Within LDA, wurtzite AlN with oxygen substituted on 12.5% of anion sites and a compensating cation-vacancy concentration of 4.17% of cation sites (stress-free, Al46N42O6 cell, single domain) (remark: not checked against measurements) is found to have a piezoelectric stress coefficient e$_{33}$ of 1.58 C/m², a piezoelectric stress coefficient e$_{31}$ of -0.80 C/m², a piezoelectric stress coefficient e$_{15}$ of -0.36 C/m² and an effective piezoelectric stress coefficient e$_{31}$,f of a clamped film of -1.31 C/m².
Within r²SCAN+rVV10, a freestanding (101)-oriented HfO$_2$ thin film 8 cation layers thick, cut from the ferroelectric orthorhombic Pca2_1 phase (polar axis c, with 1 × (O replaced by 2 Cl) on each face per 36 Å² cell, faces named by its polarization as cut) (remark: not checked against measurements; the film left that phase as it relaxed, and what it became depends on the search) is found to have a relative change in interlayer spacing from the bulk value for cation layers 7 and 8 (layer 1 at the positive face of the polarisation) of -16.7 %.